Crystal, Space group, Functional, Remark, Result
Cu3Sn2, No. 12, GGA-PBEsol, -, average nearest-neighbor distance 2.551 Å; length of lattice vector a 8.460 Å; b lattice parameter 3.411 Å; c lattice constant 6.489 Å; lattice parameter β (conventional cell) 118.0 °; mean distance d_avg of the 12 nearest atoms from the Sn site 2.921 Å
SnGe4SiN8, No. 160, evGW@r2SCAN, -, calculated Eg^dir 2.759 eV
Pb2HfO4, P42/mbc, N12, doubtful: it includes the strain energy of another functional's geometry, heat of formation -2.1 eV per atom
AgPtSb, F-43m, PET-MAD-S 1.6 (machine-learned potential), -, heat of formation -0.2 eV per atom